{"compound": "SrY2Ni4Ga2", "space_group": "C2/m, #12", "system": "V_Ni^{0} center (9-fold site), 27-atom supercell, referenced to the pure elements", "method": "SevenNet-0 (machine-learned potential)", "formation energy [eV]": 1.06}
{"compound": "Sn2Si5CGe6", "space_group": "P1, #1", "system": "V_Si^{0} center (site 5 of 5), 28-atom supercell, referenced to the pure elements", "method": "N12", "remark": "doubtful: it includes the strain energy of another functional's geometry", "formation energy [eV]": 0.80}
{"compound": "Pd3Se2", "space_group": "R32", "system": "neutral Se vacancy, 45-atom cell, Pd-rich", "method": "PBEsol", "formation energy [eV]": 2.27}
{"compound": "ScHCl", "space_group": "R-3m, #166", "system": "Cl_i^{0} center, 24-atom supercell, referenced to the pure elements", "method": "vdW-DF3-opt2", "remark": "doubtful: it includes the strain energy of another functional's geometry", "formation energy [eV]": 1.19}
{"compound": "Ti2CSi MAX phase", "system": "C_Si^{0} center, 32-atom supercell, referenced to the pure elements", "method": "PET-OMat-S (machine-learned potential)", "formation energy [eV]": 2.71}
{"compound": "ordered In0.75Ga0.125Al0.125N", "space_group": "Pm, #6", "system": "V_N^{0} center (site 1 of 8), 32-atom supercell, referenced to the pure elements", "method": "r2SCAN", "formation energy [eV]": 2.50}
{"compound": "SrP4", "space_group": "P2_1/c, #14", "system": "P_i^{0} center, 30-atom supercell, P-rich conditions", "method": "vdW-DF2", "remark": "doubtful: it includes the strain energy of another functional's geometry", "formation energy [eV]": 1.46}
{"compound": "ScFe3", "space_group": "R-3m", "system": "neutral Fe vacancy (site 3 of 3), 36-atom cell, Fe-rich", "method": "PET-OMat-S (machine-learned potential)", "formation energy [eV]": 2.11}
{"compound": "Zr3CoAl3Sn2", "space_group": "P31m, #157", "system": "Co_Sn^{0} center, 27-atom supercell, referenced to the pure elements", "method": "LDA", "remark": "doubtful: it includes the strain energy of another functional's geometry", "formation energy [eV]": 0.63}
{"compound": "Pb7S2Se2Te3", "space_group": "C2/m, #12", "system": "V_Te^{0} center (site 2 of 2), 42-atom supercell, referenced to the pure elements", "method": "r²SCAN+SOC", "remark": "doubtful: it includes the strain energy of another functional's geometry", "formation energy [eV]": 2.07}
{"compound": "ordered LaPt2Sn0.5Si1.5", "space_group": "P-4m2, #115", "system": "Pt_La^{0} center, 30-atom supercell, referenced to the pure elements", "method": "r2SCAN", "remark": "doubtful: it includes the strain energy of another functional's geometry", "formation energy [eV]": 4.57}
{"compound": "BaLaTe2", "space_group": "P6_3/mmc, #194", "system": "V_La^{0} center, 32-atom supercell, referenced to the pure elements", "method": "vdW-DF2", "remark": "doubtful: it includes the strain energy of another functional's geometry", "formation energy [eV]": 1.05}
{"compound": "silver monofluoride", "space_group": "P6_3/mmc, #194", "system": "V_Ag^{0} center, 36-atom supercell, F-rich conditions", "method": "r2SCAN", "formation energy [eV]": -1.13}
{"compound": "Ta2Nb2As5P3", "space_group": "Cm", "system": "neutral P vacancy (next to 3 As, 3 Nb and 2 Ta), 36-atom cell, from the pure elements", "method": "r²SCAN+SOC", "remark": "doubtful: it includes the strain energy of another functional's geometry", "formation energy [eV]": 2.74}
{"compound": "Zr2WTi2C5", "space_group": "R3m", "system": "neutral W vacancy, 40-atom cell, from the pure elements", "method": "PBEsol", "formation energy [eV]": 4.84}
{"compound": "Ta3Nb2CN4", "space_group": "P3m1, #156", "system": "V_N^{0} center (site 4 of 4), 40-atom supercell, referenced to the pure elements", "method": "SevenNet-l3i5 (machine-learned potential)", "formation energy [eV]": 3.26}
{"compound": "ordered In0.625Ga0.375P0.5As0.5", "space_group": "R3m, #160", "system": "V_P^{0} center (site 1 of 4), 48-atom supercell, referenced to the pure elements", "method": "PET-OMat-S (machine-learned potential)", "formation energy [eV]": 2.07}
{"compound": "CaPbHf2O6", "space_group": "Imm2, #44", "system": "V_O^{0} center (site 1 of 3), 40-atom supercell, referenced to the pure elements", "method": "r²SCAN+rVV10", "formation energy [eV]": 6.55}
{"compound": "LaPt4Zn", "space_group": "F-43m", "system": "neutral N interstitial, 24-atom cell, from the pure elements", "method": "optB88-vdW", "remark": "doubtful: it includes the strain energy of another functional's geometry", "formation energy [eV]": 1.94}
{"compound": "CuRhSiS4", "space_group": "Imma, #74", "system": "V_Rh^{0} center, 56-atom supercell, referenced to the pure elements", "method": "LDA", "remark": "doubtful: it includes the strain energy of another functional's geometry", "formation energy [eV]": 4.02}
{"compound": "LaAuSi", "space_group": "P6_3/mmc, #194", "system": "La_i^{0} center, 24-atom supercell, referenced to the pure elements", "method": "optPBE-vdW", "remark": "doubtful: it includes the strain energy of another functional's geometry", "formation energy [eV]": 2.48}
{"compound": "ordered In0.5Ga0.5N", "space_group": "Pc, #7", "system": "H_i^{0} center, 32-atom supercell, referenced to the pure elements", "method": "r²SCAN+D3(BJ)-ATM", "formation energy [eV]": 1.59}
{"compound": "Mg3IrCu2", "space_group": "P-3m1, #164", "system": "Cu_Mg^{0} center (next to 5 Cu and 3 Ir), 48-atom supercell, referenced to the pure elements", "method": "rev-vdW-DF2", "remark": "doubtful: it includes the strain energy of another functional's geometry", "formation energy [eV]": 0.75}
{"compound": "TaNi14Zn", "space_group": "P4/mmm, #123", "system": "O_i^{0} center, 32-atom supercell, referenced to the pure elements", "method": "PBEsol", "formation energy [eV]": -0.02}
{"compound": "Mg2Au2Ag", "space_group": "P4/mbm", "system": "neutral Au vacancy, 30-atom cell, from the pure elements", "method": "r²SCAN+SOC", "remark": "doubtful: it includes the strain energy of another functional's geometry", "formation energy [eV]": 1.00}
{"compound": "NbMnAu2", "space_group": "P4/mmm, #123", "system": "Au_Mn^{0} center, 32-atom supercell, referenced to the pure elements", "method": "PBEsol", "formation energy [eV]": -0.29}
{"compound": "Ta2NbMoB4", "space_group": "Amm2, #38", "system": "H_i^{0} center, 24-atom supercell, referenced to the pure elements", "method": "PET-OMAD-S (machine-learned potential)", "formation energy [eV]": 0.63}
{"compound": "B5N2PAs2", "space_group": "Cm, #8", "system": "V_N^{0} center (site 1 of 2), 30-atom supercell, referenced to the pure elements", "method": "PET-OMat-S (machine-learned potential)", "formation energy [eV]": 3.94}
{"compound": "silver astatide", "space_group": "F-43m, #216", "system": "V_Ag^{0} center, 32-atom supercell, At-rich conditions", "method": "rSCAN", "remark": "doubtful: it includes the strain energy of another functional's geometry", "formation energy [eV]": -0.31}
{"compound": "ordered Sn0.3125Ge0.5625Si0.125", "space_group": "Cm, #8", "system": "Sn_Ge^{0} center (site 7 of 9), 48-atom supercell, referenced to the pure elements", "method": "r2SCAN", "formation energy [eV]": -0.01}
{"compound": "ferroelectric LN", "space_group": "R3c, #161", "system": "V_Nb^{0} center, 40-atom supercell, referenced to the pure elements", "method": "SevenNet-0 (machine-learned potential)", "formation energy [eV]": 15.91}
{"compound": "ScGa3Al2N6", "space_group": "P-4m2, #115", "system": "Ga_Sc^{0} center, 48-atom supercell, referenced to the pure elements", "method": "HSE06", "formation energy [eV]": 2.06}